Simulation summary

According to PBEsol on HSE06 geometries, a Co substitutional on Hf (CoHf) in HfZrO4 in Pc (polar orthorhombic phase, Hf and Zr in alternate (001) planes, charge +1, spin 1, about C1 symmetry) (remark: a lower, rearranged state exists; the ground state is unsure; another electronic state than HSE06's) has a total cobalt spin population of 1.00 electrons, a total hafnium spin population of -0.01 electrons, a total oxygen spin population of 1.00 electrons and a total zirconium spin population of 0.00 electrons.